Simulation summary

At the SevenNet-0+D3(BJ) (machine-learned potential) level, NOF (P212121) (remark: doubtful: it relaxed to a cell whose proportions differ from the given one's by over 8%) shows an average volume per atom of 16.3 Å³ per atom. At the DFT (PBEsol) level, V<sub>2</sub>PdSi<sub>2</sub> (P4/mbm) (-0.75% biaxial strain in the (001) plane) shows a density of states within about 0.2 eV of the Fermi energy of 0.837 states/eV per atom, an E<sub>strain</sub> of 1.414 meV atom⁻¹ and an avg. in-plane stress (+ = tension) of -2.159 GPa. According to HSE06+D3, C<sub>2</sub>H<sub>6</sub>Hg (P2<sub>1</sub>/c) (remark: doubtful: two programs disagree under rVV10) has a length of lattice vector c of 7.827 Å. At the r2SCAN meta-GGA level, Ti2Cu3 (P4/nmm) (+3.6% biaxial strain in the (001) plane) shows a strain component in the direction normal to (001) of -2.931 %.